First-principles data

We ran SCAN on Ge₅Si (P6̄2m, no. 189) (remark: doubtful: it includes the strain energy of another functional's geometry) and found that its enthalpy of formation is 0.03 eV per atom. When NbSn₂Te₃SSe₂ (Cm, no. 8) is calculated with r2SCAN+D3(BJ), the atomic volume is 28.9 Å³/atom.